DFT results

Within r²SCAN, the point defect Cr_Zr⁰ in CrTiZrN3 [I4mm] (30-atom cell, from the pure elements) is found to have a defect formation energy of 2.24 eV.

The point defect v_Si⁰ (5-fold site) in ordered CaPt2Sn0.5Si1.5 [P-4m2] (30-atom cell, from the pure elements) was studied in BLYP (remark: doubtful: it includes the strain energy of another functional's geometry), where its defect formation energy equals 1.28 eV.

A neutral O vacancy (site 2 of 5) in Ca2CrPO7 [Cm] (33-atom cell, from the pure elements) was studied in WC (remark: doubtful: it includes the strain energy of another functional's geometry), where its defect formation energy equals 4.31 eV.

Within LDA, the point defect v_Ta⁰ (site 3 of 3) in Hf2Ta3Mo3C8 [P1] (32-atom cell, from the pure elements) (remark: doubtful: it includes the strain energy of another functional's geometry) is found to have a defect formation energy of 5.08 eV.